{"compound": "gas-phase dissociative electron attachment e⁻ + B(iPr)3 → B(iPr)2 + iPr⁻", "method": "B2GP-PLYP-D3(BJ)//ωB97X-D3(BJ)", "remark": "not checked against measurements", "thermochemical onset at 0 K [eV]": 4.36}
{"compound": "Ru at the Σ9 (114)[1-10] symmetric tilt grain boundary in bcc W", "system": "1.17 solute atoms per nm²", "method": "r2SCAN", "remark": "this method missed its lab check", "solute segregation energy from its most stable site in bulk W to the most favourable segregation site (negative for exothermic segregation) [eV]": -1.51}
{"compound": "reaction Ru(PhEt)(chd)* + O* → Ru(cyclo[CH2CHCHCHCHCH])(PhEt)* + OH* on Ru(10-15) precovered with 5.9 O per nm²", "system": "1.69 nm² cell, PhEt: ethylbenzene, chd: 1,3-cyclohexadiene", "method": "harmonic transition-state theory on rev-vdW-DF2", "remark": "this method missed its lab check on clean surfaces' barriers; a bond is so stretched that an adsorbate may be little more than its pieces; the layer rearranges into a higher form than its reference, and a lower one may exist; the barrier may be far too high, as the path may not begin at the reactant's lowest pose; the search may have missed a lower arrangement of the layer; a lower path, on which other bonds change too, may exist; only an estimate, as no saddle converged; may be too fast, as any rise to the separated fragments isn't counted", "common logarithm of the rate constant of the forward reaction in s⁻¹ per site, at 200 °C and unit coverages": 1.2, "common logarithm of the rate constant of the forward reaction in s⁻¹ per site, at 300 °C and unit coverages": 3.4, "common logarithm of the rate constant of the forward reaction in s⁻¹ per site, at 400 °C and unit coverages": 5.0}
{"compound": "a-InGaZnO (In:Ga:Zn = 3:2:1)", "system": "O atom (bonded to 2 In, 1 Ga and 1 Zn; 3.28 Å from the defect) at an O vacancy holding one H (charge +1; as H on metal; the missing O was bonded to 2 In and 2 Ga; nearest metals Ga at 1.8 Å, Ga at 2.1 Å, In at 2.5 Å, In at 2.6 Å and In at 3.6 Å)", "method": "LAK on r2SCAN geometries", "remark": "such values missed their lab check; a learned potential made the glass; the sign means little, as η is near 1", "C_Q(¹⁷O) [MHz]": 2.34}
{"compound": "the reaction CH3CH2OH* → CH3CH2O* + H* on Mo(110) precovered with 2.3 (EtCp) per nm²", "system": "1.75 nm² cell", "method": "rev-vdW-DF2", "remark": "this method missed its lab check on clean surfaces' barriers; it binds differently on the clean surface; the clean surface's cell may differ in width", "ΔΔE_TS (covered − clean, each vs. gas phase) [eV]": 0.37}
{"compound": "monoclinic HfO2(001) hydroxylated to 7.6 bridging OH/nm²", "system": "reaction O-H* + O-SiH3* → (O)2SiH2* + H2 (later ligand exchange; following O-H* + SiH3(NiPr2) → O-SiH3* + HNiPr2; the grafted Si is bonded to one O of the surface), simulation cell of area 1.06 nm²", "method": "RPBE//r2SCAN+rVV10", "remark": "r2SCAN+rVV10 missed its lab check on barriers; may be largely strain", "energy barrier [eV]": 0.88, "reverse barrier from the adsorbed products [eV]": 0.71}
{"compound": "gas-phase dissociative ionization e⁻ + PMe2(NiPr2) → PMe(NiPr2) + CH3⁺ + 2 e⁻", "method": "ωB97M-V//ωB97X-D3(BJ)", "remark": "not checked against measurements", "thermochemical onset at 0 K [eV]": 12.79}
{"compound": "3C-GaP", "system": "Au_i defect, lowest-energy state along the hop path", "method": "PBEsol", "remark": "a rival form or path lies close; not checked against measurements", "P_min (q = -1, EF at VBM), lowest principal value of the elastic dipole tensor Pij (P > 0 for expansion) [eV]": 8.9, "elastic dipole P_mid (intermediate eigenvalue, positive for outward expansion of the crystal), charge -1, EF = VBM [eV]": 9.5, "maximum principal elastic dipole, charge -1, EF − E_VBM = 0 (positive for expansion) [eV]": 15.0}
{"compound": "Y-substituted polar orthorhombic Hf0.5Zr0.5O2 with Y on 12.5% of cation sites and 3.12% of the O sites vacant to compensate it", "system": "εxx = εyy = +2% referred to the polar phase's (111) plane, this phase's own lowest-energy orientation, one SQS realization, Hf14Zr14Y4O62", "method": "r2SCAN+rVV10", "remark": "the best-oriented polar phase is strongly distorted", "average Bader charge of Y [e]": 2.25, "average Bader charge of Hf [e]": 2.73, "average Bader charge of Zr [e]": 2.68, "average Bader charge of O [e]": -1.37}
{"compound": "alpha-quartz SiO2", "space_group": "P3221", "system": "Ir_Si defect, charge -1, spin 1, about C2 symmetry, nucleus: O with 1 Si at 1.60 Å and 1 Ir at 1.94 Å, 1.94 Å from the atom with the most spin, mean of 2 alike", "method": "DD-PBE0 on HSE06 geometries", "remark": "the sign means little, as η is near 1", "¹⁷O quadrupole coupling constant [MHz]": 4.87}
{"compound": "HfN", "space_group": "Fm-3m", "system": "Bi migration by the vacancy mechanism, on Hf's site, paired with a vacancy of Hf, rich limits set by the pure elements or spontaneous vacancies, ignoring other compounds", "method": "optB86b-vdW on r2SCAN geometries", "remark": "the same calculation in r2SCAN missed its lab check; diffusion in real samples may be far faster", "diffusion activation energy at the equilibrium vacancy concentration under Hf-rich conditions [eV]": 5.98, "diffusion activation energy at the equilibrium vacancy concentration under N-rich conditions [eV]": 4.32}
{"compound": "MgF2 (110)", "system": "reaction Mg(C2H5)* + F* + Zn(C2H5)2(g) → Mg(C2H5)2* + ZnF(C2H5)(g) at a top Mg atom (originally bonded to 5 F), cell area 1.58 nm²", "method": "rev-vdW-DF2//r2SCAN+rVV10", "remark": "not checked against measurements", "reaction energy for uptake of the ligand [eV]": 2.53}